DFT results

Q: What does GGA-PBE give for CrMnO4 (Cmmm) (+0.8% uniaxial strain along [001])?
A: The density of states within about 0.2 eV of the Fermi energy is 0.298 states/eV per atom, the electron spin polarization in an energy window around EF is -77.89 %, the maximum atom-resolved spin moment is 2.497 μ_B, the strain energy is 0.580 meV per atom and the uniaxial stress (tension positive) is 2.799 GPa.

Q: What does GGA-PBEsol give for PbFe2HfO6 (R32) (on the lattice of BaFe2HfO6)?
A: The density of states within about 0.2 eV of the Fermi energy is 0.502 states/eV per atom and the maximum atom-resolved spin moment is 2.679 μ_B.

Q: What does GGA-PBE give for a freestanding sheet of SnCuO2 (+0.75% biaxial strain in its plane) (remark: doubtful)?
A: The density of states within about 0.2 eV of the Fermi energy is 0.262 states/eV per atom and the average in-plane stress σ2D (+ tensile, − compressive) is 0.735 N/m.

Task: estimate the r²SCAN result for full-Heusler Co2FeSi (remark: doubtful).
Answer: density of states within about 0.2 eV of the Fermi energy 0.188 states/eV per atom and electron spin polarization in an energy window around EF 50.50 %

Q: What does LDA give for B2Al2N3P (Pmm2, orthorhombic)?
A: The density of states within about 0.2 eV of the Fermi energy is 0.172 states/eV per atom.

Task: estimate the r²SCAN+rVV10 result for MoZrN2 (P-6m2, hexagonal).
Answer: density of states within about 0.2 eV of the Fermi energy 0.355 states/eV per atom and mean Fermi speed 2.498 10⁵ m/s

Task: estimate the GGA-PBEsol result for NaTiNBr (R3m) (-1.5% biaxial strain in the (0001) plane).
Answer: density of states within about 0.2 eV of the Fermi energy 0.416 states/eV per atom, mean Fermi speed 1.758 10⁵ m/s, electron spin polarization in an energy window around EF 3.85 %, maximum atom-resolved spin moment 0.567 μ_B, strain energy 5.131 meV per atom and average in-plane stress (tensile positive) -3.136 GPa

Task: estimate the GGA-PBE result for stannite Cu2MnSnSe4 (I-42m).
Answer: density of states within about 0.2 eV of the Fermi energy 0.240 states/eV per atom, electron spin polarization in an energy window around EF 9.53 % and maximum atom-resolved spin moment 4.439 μ_B